DFT results

- germanium (Ge), substitutional Cd atom (Cd_Ge), lowest-energy structure taken separately for each charge: HSE06 transition level above the valence band top at a hydrostatic volume change of -1.5% (0/-1) 0.082 eV, transition level above the valence band top at a hydrostatic volume change of +1.5% (0/-1) 0.078 eV, transition level above the valence band top at -2% biaxial strain in the (001) plane in the most favourable orientation (0/-1) 0.051 eV, transition level above the valence band top at +1% strain under uniaxial stress along [110] in the most favourable orientation (0/-1) 0.058 eV
- α-quartz silica, Na–B complex (Na_i–B_Si), lowest-energy structure taken separately for each charge: HSE06 (remark: the supercell may bias an open shell's anisotropy; not checked against measurements) transition level above the valence band top at a hydrostatic volume change of -1.5% (+1/0) 1.101 eV, transition level above the valence band top at a hydrostatic volume change of +1.5% (+1/0) 1.164 eV, transition level above the valence band top at -2% biaxial strain in the (001) plane (+1/0) 1.069 eV, transition level above the valence band top at +2% biaxial strain in the (001) plane (+1/0) 1.206 eV, transition level above the valence band top at -1% strain under uniaxial stress along [100] in the most favourable orientation (+1/0) 1.132 eV, transition level above the valence band top at +1% strain under uniaxial stress along [100] in the most favourable orientation (+1/0) 1.179 eV